DFT results

DFT (r2SCAN) predicts that a self-supporting film (orientation (111), thickness 3.07 nm) of scandium trialuminide (Al3Sc) (Pm-3m, cubic) (13 atomic layers, with 3.5 N atoms/nm² adsorbed in an ordered layer on the top face) has an optimized spacing between layers 1 and 2, counted from the top surface of 2.543 Å, an optimized spacing between layers 2 and 3, counted from the top surface of 2.381 Å and an optimized spacing between layers 3 and 4, counted from the top surface of 2.367 Å.

HSE06 on r2SCAN geometries predicts that a Ga atom (bonded to 4 O; 3.02 Å from the defect) at interstitial H (charge +1; as a hydroxyl; nearest metals Zn at 2.5 Å, In at 2.8 Å, In at 2.8 Å, Ga at 3.0 Å and In at 3.1 Å) in a-InGaZnO4 model prepared by cooling at 270 K/ps (remark: such values missed their lab check; a learned potential made the glass) has a nuclear quadrupole coupling constant C_Q of ⁷¹Ga of -14.9 MHz.

r2SCAN+rVV10 predicts that the band of the rock of CH3 bonded to N (the 2nd highest in wavenumber of 4 such; 2 modes per cell) at the reacting site before the step O-H* + O-SiMe2(NMe2)* → (O)2SiMe2* + HNMe2 (earlier: SiMe2(NMe2)2 binds at O-H and loses NMe2 as HNMe2) on amorphous SiO2 with 4.1 OH per nm² (1.5 nm² cell) (remark: one small patch, and a learned potential made the glass) has a contribution of the assigned motion to the band of 56 %.

r2SCAN+rVV10 predicts that layered hexagonal phase of GaN with a scandium cation fraction of 58.3%, constrained to stay flat (stress-free, one quasi-random Sc28Ga20N48 cell) has a mean Bader charge on Sc atoms of 1.89 e, a mean Bader charge on Ga atoms of 1.65 e and a mean Bader charge on N atoms of -1.79 e.

r2SCAN-D4//ωB97X-D3(BJ) gives gaseous BOBr (name: bromooxoboron) (remark: not checked against measurements) a vertical ionization energy of 11.83 eV, an AIE of 11.75 eV, an electron affinity E(optimized neutral) − E(optimized anion) of 0.60 eV and an anion vertical electron detachment energy (VEDE) of 2.34 eV.

DFT (PBEsol) gives the (3 2 -1) surface plane of moly disilicide (MoSi2) (C11b structure, unreconstructed, vicinal to (110), third lowest-energy edge termination in PBEsol at midway chemical potentials, whose least coordinated atom is Mo with 5 neighbours, with 1 fewer Si atom per period than the crystal and its terraces would have) (remark: not checked against measurements) a surface energy σ (chemical potentials midway between the pure elements' limits) of 3.0 J/m2.

r2SCAN+rVV10 predicts that a substrate-free HfO2 film with a thickness of 3 cation layers, cut parallel to the (111) plane of the polar Pca21 crystal (polar axis c, with 4 H2O taken up on each face per 45 Å² cell) (remark: not checked against measurements; includes the effect of the field from its faces' net charge) has a slab energy in excess of the bulk crystal and free H2O at 0 K, divided by the total area of both surfaces of -0.230 J/m2 and an E − E_ref (ref.: bulk monoclinic P21/c with isolated H2O at 0 K) of -62.8 meV per cation.

r2SCAN-D4//ωB97X-D3(BJ) predicts that gaseous SiCpF (name: (cyclopentadienyl)fluorosilicon) (remark: not checked against measurements; the ion is at best metastable) has an electron affinity (adiabatic, anion rearranged) of 0.27 eV and a vertical detachment energy (VDE) of the structurally rearranged anion of 1.05 eV.